Simulation summary

gas-phase reaction MoOCl4 + N2H4 → MoO(NH2NH)Cl3 + HCl
functional: r2SCAN-D4//ωB97X-D3(BJ)
remark: the same calculation in ωB97M-V missed its lab check on activation energies
ΔH‡(298 K) relative to separated reactants on the singlet surface: -38.1 kJ mol⁻¹

gas-phase dissociative ionization e⁻ + ScH(OMe)2 → Sc(OMe)2⁺ + H + 2 e⁻
functional: CCSD(T)//ωB97X-D3(BJ)
remark: not checked against measurements
thermodynamic threshold (T = 0 K): 8.85 eV

the reaction Al(Me-amd)I* → Al(Me-amd)* + I* on Al/Co-terminated CoAl(110), Me-amd: N,N'-dimethylacetamidinate
functional: r2SCAN+rVV10//rev-vdW-DF2
remark: this method puts whole depositions too far uphill; a bond is so stretched that an adsorbate may be little more than its pieces; the slab's lower magnetic state isn't used
reaction energy for separately adsorbed reactants and products: -0.04 eV

gas-phase protolysis Rh(CH2CHCHCH2)Cp + HCOOH → Rh(CH2CHCHCH2)(HCOO) + CpH
functional: r2SCAN-D4//ωB97X-D3(BJ)
remark: the same calculation in ωB97M-V missed its lab check on transition metals' reaction enthalpies
heat of reaction ΔH at 298 K: 93.2 kJ mol⁻¹